[MACE-MPA-0 (machine-learned potential)] triclinic SiGe (P1) (remark: doubtful): energy of mixing from Ge and Si in the R-3 structure = 40.90 meV/atom